Computed values

Re<sub>2</sub>PtC (R-3m, rhombohedral), rich: C | r²SCAN | surface energy of the most stable facet and termination in the C-rich limit: 1.66 J/m^2 | work function Φ for the most stable facet and termination at the C-rich limit: 5.43 eV
Hf<sub>2</sub>V<sub>2</sub>C<sub>3</sub>As (P6<sub>3</sub>/mmc, hexagonal), rich: C | PBEsol | surface energy of the most stable facet and termination in the C-rich limit: 1.00 J/m^2 | work function Φ for the most stable facet and termination at the C-rich limit: 5.50 eV